Simulation summary

Q: What does MACE-MPA-0 (machine-learned potential) give for SrInGe [Pnma] (+3% strain along [100], no Poisson relaxation)?
A: The energy relative to the unstrained structure is 4.427 meV per atom and the stress along the uniaxial loading direction (positive for tension) is 1.640 GPa.

Task: estimate the PBE result for InGa2AlSb4 [R3m] (+2% equibiaxial strain in (11-20)).
Answer: energy relative to the unstrained structure 6.606 meV per atom and half-trace of the in-plane stress tensor (compression negative) 1.704 GPa

Q: What does PET-MAD-S 1.6 (machine-learned potential) give for ZrC [P63mc] (-3% biaxial strain in the (0001) plane)?
A: The energy relative to the unstrained structure is 17.50 meV per atom and the half-trace of the in-plane stress tensor (compression negative) is -6.280 GPa.

Task: estimate the PBEsol result for rutile MgF2 [P4_2/mnm] (-4.5% strain along [100], no Poisson relaxation).
Answer: energy relative to the unstrained structure 10.96 meV per atom and stress along the uniaxial loading direction (positive for tension) -6.300 GPa

Q: What does MACE-MPA-0 (machine-learned potential) give for c-BP ((001) in-plane biaxial strain of +3%, no out-of-plane cell relaxation)?
A: The energy relative to the unstrained structure is 20.89 meV per atom and the half-trace of the in-plane stress tensor (compression negative) is 9.183 GPa.

Task: estimate the r2SCAN result for SnSi5C2 [Cm] ((001) in-plane biaxial strain of +3%, no out-of-plane cell relaxation) (remark: doubtful).
Answer: energy relative to the unstrained structure 25.16 meV per atom

Q: What does PBEsol give for In5Sb4Bi [R3m] (+0.8% biaxial strain in the (0001) plane)?
A: The energy relative to the unstrained structure is 1.169 meV per atom and the half-trace of the in-plane stress tensor (compression negative) is 0.653 GPa.

Task: estimate the PBEsol result for Pb2TeSeO6 [Pm] (-2% [010] uniaxial strain).
Answer: energy relative to the unstrained structure 1.577 meV per atom and stress along the uniaxial loading direction (positive for tension) -1.412 GPa

Q: What does PBE give for HfZrTi2O8 [Pm] (-1% [001] uniaxial strain)?
A: The energy relative to the unstrained structure is 0.197 meV per atom and the stress along the uniaxial loading direction (positive for tension) is -0.326 GPa.

Q: What does PET-MAD-S 1.6+D3(BJ) (machine-learned potential) give for ZrPtSi [F-43m] (-1% equibiaxial strain in (001))?
A: The energy relative to the unstrained structure is 2.680 meV per atom and the half-trace of the in-plane stress tensor (compression negative) is -2.368 GPa.

Task: estimate the PBE result for MnP-type NiGe ((010) in-plane biaxial strain of +1.6%, no out-of-plane cell relaxation) (remark: doubtful).
Answer: energy relative to the unstrained structure 6.125 meV per atom

Q: What does PBE give for YScGa4N6 [Cm] (+1.2% biaxial strain in the (001) plane)?
A: The energy relative to the unstrained structure is 2.832 meV per atom and the half-trace of the in-plane stress tensor (compression negative) is 3.148 GPa.

Q: What does PBEsol give for TaSbO5 [Pm] (-1.5% equibiaxial strain in (001))?
A: The energy relative to the unstrained structure is 8.151 meV per atom and the half-trace of the in-plane stress tensor (compression negative) is -5.865 GPa.

Q: What does PBEsol give for GdCo3B2 [P6/mmm] (+1.5% [0001] uniaxial strain) (remark: doubtful)?
A: The energy relative to the unstrained structure is 1.758 meV per atom.

Q: What does rigid-ion Morse (force field) give for TiSiO4 [Pnc2] ((001) in-plane biaxial strain of -3%, no out-of-plane cell relaxation) (remark: doubtful: it relaxed to a cell whose proportions differ from the given one's by over 8%)?
A: The energy relative to the unstrained structure is 34.06 meV per atom and the half-trace of the in-plane stress tensor (compression negative) is -19.77 GPa.

Task: estimate the PET-OMAD-S (machine-learned potential) result for body-centered tetragonal ZnO (+0.5% equibiaxial strain in (001)).
Answer: energy relative to the unstrained structure 0.252 meV per atom and half-trace of the in-plane stress tensor (compression negative) 0.657 GPa

Task: estimate the PET-OMat-S+D3(BJ) (machine-learned potential) result for 4H-SiC [P6_3mc] (-2.4% equibiaxial strain in (0001)).
Answer: energy relative to the unstrained structure 23.42 meV per atom and half-trace of the in-plane stress tensor (compression negative) -15.83 GPa

Q: What does SevenNet-l3i5+D3(BJ) (machine-learned potential) give for WMoSe3Te [P3m1] (-4.5% [1-100] uniaxial strain)?
A: The energy relative to the unstrained structure is 12.58 meV per atom and the stress along the uniaxial loading direction (positive for tension) is -4.168 GPa.

Q: What does MACE-MPA-0 (machine-learned potential) give for InGa3O6 [Cm] (+1.5% equibiaxial strain in (010))?
A: The energy relative to the unstrained structure is 4.300 meV per atom and the half-trace of the in-plane stress tensor (compression negative) is 3.810 GPa.

Q: What does GFN1-xTB (tight binding) give for Ga7AlP3As5 [Cm] (-1.5% [001] uniaxial strain)?
A: The energy relative to the unstrained structure is 1.411 meV per atom and the stress along the uniaxial loading direction (positive for tension) is -1.316 GPa.

Task: estimate the PBEsol result for GeSi3O8 [P2/m] (+1% [100] uniaxial strain).
Answer: energy relative to the unstrained structure 0.628 meV per atom and stress along the uniaxial loading direction (positive for tension) 2.743 GPa

Q: What does GFN1-xTB (tight binding) give for CdZnGa4O8 [C2/m] (+1% equibiaxial strain in (001))?
A: The energy relative to the unstrained structure is 1.196 meV per atom and the half-trace of the in-plane stress tensor (compression negative) is 1.650 GPa.

Q: What does LDA give for Se [P3121] (+1% uniaxial strain along [11-20])?
A: The energy relative to the unstrained structure is 0.185 meV per atom and the stress along the uniaxial loading direction (positive for tension) is 0.297 GPa.

Q: What does PBEsol give for Rb2Au2I5Cl [Cm] (-2% equibiaxial strain in (100))?
A: The energy relative to the unstrained structure is 4.506 meV per atom and the half-trace of the in-plane stress tensor (compression negative) is -1.004 GPa.